## SiO$_2$/Si(001) under 1.5% biaxial tension, Si atom (bonded to 2 O at 1.62 to 1.66 Å and 2 Si at 2.37 to 2.42 Å; 3.8 Å from the defect's centre; 2.1 Å into the Si from the interface) at a Si vacancy (charge -1; spin moment 1 μB; 2.1 Å into the Si from the interface) in a stack
PBEsol ΔSCF on HSE06 geometries results
remark: atoms' shifts narrowly missed their lab check; one small model of the interface; atoms move off their sites; the frozen core made Si's shifts 12% too large in test molecules
Si 2p binding energy shift due to initial-state effects, relative to the line averaged over the silicon interior before the defect is introduced: 0.51 eV
total minus initial-state Si 2p binding energy shift, both relative to the interior average of the defect-free Si: 0.60 eV